| formula | space group | functional | calculated minimum direct band gap [eV] |
|---|---|---|---|
| trigonal NaLi2AcBi2 | P-3m1, trigonal | HSE12s | 1.331 |
| rhombohedral TiPt2S3Se3 | R3, rhombohedral | r²SCAN+rVV10 | 1.112 |